Simulation summary

crystal, space group, case, theory, remark, result
YLuSb2O8, C2, -, r²SCAN, -, enthalpy of formation -2.58 eV per atom
CaRuO3, P6322, "Y substituting for Ca, 1 in 6", AM05, doubtful: it includes the strain energy of another functional's geometry, ΔE_sub -1.59 eV
cubic Pt3In8Ga, #221, "In_Pt^{0} center, pure-element reservoirs, 24-atom supercell", HSE06, doubtful: it includes the strain energy of another functional's geometry, E_form 2.43 eV
MgC2, P42/mnm, "(100) surface, 3.9 Å film", HSE06, -, avg. NN distance rNN 1.538 Å; slab thickness between the outermost nuclei 2.876 Å; min. internuclear distance 1.252 Å